Computed values

When Sn2S3Se (space group Cm) (under biaxial strain of -0.75% in the (100) plane) is calculated with r2SCAN+D3(BJ), the E(ε) − E(0) is 1.313 meV per atom and the average in-plane stress (σ_xx + σ_yy)/2 (tensile > 0) is -1.188 GPa.

We ran PBEsol on LaScTa2S8 (space group Cm) and found that its average volume per atom is 23 Å³ per atom.

When C54 TiSi2 (space group Fddd) (at 6 GPa) is calculated with PBEsol, the density of electronic states g(E) within roughly 0.2 eV on either side of the Fermi level is 0.353 states/eV per atom, the orientationally averaged unscreened plasma frequency is 5.244 eV and the mean ρ_0 × λ over crystal directions is 11.95 10⁻¹⁶ Ω m². Experimentally, TiSi2 (Fddd) at ambient pressure has a plasma energy of 4.2 eV (optical).

We ran GFN1-xTB (tight binding) on zincblende SiGe (under biaxial strain of +1.5% in the (001) plane) and found that its E(ε) − E(0) is 3.603 meV per atom and its average in-plane stress (σ_xx + σ_yy)/2 (tensile > 0) is 1.630 GPa.

We ran HSE06@PBE on Ba3ZrSn2O9 (space group P4/mmm) (under 8 GPa) and found that its computed energy gap is 3.7 eV.

We ran PET-OMat-S (machine-learned potential) on Mg3FeB8 (space group Cmmm) (under biaxial strain of +1% in the (001) plane) and found that its average volume per atom is 9 Å³ per atom.

We ran MACE-MPA-0 (machine-learned potential) on HfTiGe2 (space group Cmmm) and found that its enthalpy of formation is -0.5 eV atom⁻¹.

When Zn4S3Se (space group P3m1) ((0001) biaxial strain, ε_∥ = +2%, ε_⊥ = 0) is calculated with PBE0@PBE, the computed direct band gap is 3.093 eV.

We ran r2SCAN on Ti2MoNbRu4 (space group Pmmm) (under biaxial strain of -1.2% in the (100) plane) and found that its average volume per atom is 15 Å³ per atom.

We ran PET-OMat-S (machine-learned potential) on NaLiNb2O6 (space group R3) (under biaxial strain of -1.2% in the (0001) plane) and found that its E(ε) − E(0) is 1.933 meV per atom and its average in-plane stress (σ_xx + σ_yy)/2 (tensile > 0) is -2.228 GPa.

We ran GFN1-xTB (tight binding) on Si2GeSn (space group Pmma) (-0.8% [100] uniaxial strain) and found that its E(ε) − E(0) is 0.521 meV per atom and its stress along the uniaxial loading direction (positive for tension) is -0.529 GPa.

We ran PBEsol on a sheet of HfZrS4 (+1.5% biaxial strain in its plane) and found that its IP is 6.5 eV.